Calculated properties

ordered Ta$_{0.25}$Nb$_{0.75}$C (#221), vanadium dopant on a Ta site, substitution level 1/4 by DFT (PBEsol) → density of states within about 0.4 eV of the Fermi level 0.368 states/eV per atom